r2SCAN meta-GGA predicts that rhombohedral CsLaO2 [R-3m, rhombohedral] has a density of states effective mass for electrons of 1.3 m_e, an electron effective density of states (Nc) at 300 K of 3.6e+19 cm⁻³, a gap to the next-higher conduction band of 2.38 eV, a hole mass of 1.7 m_e, a hole DOS effective mass of 7.0 m_e and an effective valence band density of states (300 K) of 4.6e+20 cm⁻³.
r2SCAN+U gives monoclinic Li2Mn3GaO8 [C2/m, monoclinic] a heat of formation of -2.1 eV/atom.
r2SCAN meta-GGA predicts that rhombohedral Ba2Pd6GaP [R-3m, rhombohedral] has a bulk elastic modulus of 92 GPa.
r2SCAN meta-GGA predicts that hexagonal Y3Mg3Ag2Zn [P-62m, hexagonal] has a mean atoms-in-molecules (AIM) basin volume for Y of 18.6 Å3, a mean atoms-in-molecules (AIM) basin volume for Mg of 9.8 Å3, a mean atoms-in-molecules (AIM) basin volume for Ag of 40.5 Å3 and a mean atoms-in-molecules (AIM) basin volume for Zn of 42.5 Å3.
r2SCAN meta-GGA gives InAlTeO6 [P-31c] a Bader partial charge averaged over In sites of 2.09 e, a Bader partial charge averaged over Al sites of 2.59 e, a Bader partial charge averaged over Te sites of 3.47 e and a Bader partial charge averaged over O sites of -1.36 e.
r2SCAN meta-GGA predicts that tetragonal Mg2Rh5SnB2 [P4/mbm, tetragonal] has an interband imaginary permittivity ε″ at 0.5 eV of 59, an interband imaginary permittivity ε″ at 0.75 eV of 46, an interband imaginary permittivity ε″ at 1 eV of 27, an interband imaginary permittivity ε″ at 1.25 eV of 26, an interband imaginary permittivity ε″ at 1.5 eV of 19 and an interband imaginary permittivity ε″ at 2 eV of 19.
r2SCAN+rVV10 predicts that trigonal Cs3Sr2PbBr9 [P-3m1, trigonal] has an energy spacing of the two uppermost valence bands of 0.35 eV.
r2SCAN meta-GGA predicts that tetragonal KTl3F6 [I4/m, tetragonal] has a density of states effective mass for electrons of 1.8 m_e, an electron effective density of states (Nc) at 300 K of 6.2e+19 cm⁻³, a gap to the next-higher conduction band of 1.22 eV, a hole mass of 2.2 m_e, a hole DOS effective mass of 3.6 m_e and an effective valence band density of states (300 K) of 1.7e+20 cm⁻³.
r2SCAN+U gives CaCo(SO4)2 [C2/m] a stiffness coefficient c44 of 43.7 GPa, a stiffness coefficient c55 of 38.2 GPa, a stiffness coefficient c66 of 23.6 GPa, a stiffness coefficient c15 of -14.3 GPa, a stiffness coefficient c25 of -2.3 GPa and a stiffness coefficient c35 of 1.5 GPa.
r2SCAN + spin-orbit coupling gives monoclinic C15H10CsNO4 [P21, monoclinic] a valence-band spin splitting of 0.00 meV and a CB spin splitting of 0.00 meV.
r2SCAN + spin-orbit coupling predicts that triclinic C14H11F6N2OP [P-1, triclinic] has a valence-band spin splitting of 0.00 meV, a VB spin-splitting coefficient α of 0.00 eV Å, a CB spin splitting of 0.00 meV and a linear spin-splitting coefficient of the conduction band of 0.00 eV Å.
r2SCAN meta-GGA predicts that hexagonal YPtP [P63/mmc, hexagonal] has a real relative permittivity (n² − k²) at 633 nm of 3.7 and an ε2 at 633 nm of 12.
r2SCAN shifted to the HSE06 gap predicts that monoclinic RhTaO4 [P2/c, monoclinic] has a long-wavelength index of refraction of 2.50, a clamped-ion dielectric permittivity ε(∞) of 6.27, a refractive index n (λ = 589 nm) of 2.66, a birefringence in the long-wavelength limit of 0.060, a Δn(589 nm) of 0.076 and a direct absorption onset at α = 1 μm⁻¹ of 2.85 eV.
r2SCAN meta-GGA gives Ag7VF12 [R-3] an effective valence band density of states (300 K) of 3.2e+20 cm⁻³, a spacing between the uppermost valence band and the next one of like spin of 0.05 eV and an E_VBM − E_VBM(opposite spin) of 0.07 eV.
r2SCAN+rVV10 gives rhombohedral K3CeNp3S8 [R-3m, rhombohedral] a maximum local spin magnetic moment μ_spin within a sphere of 3.48 μ_B.
r2SCAN meta-GGA gives orthorhombic CaNi5 [Imma, orthorhombic] an interband imaginary permittivity ε″ at 3 eV of 11 and an interband imaginary permittivity ε″ at 5 eV of 5.1.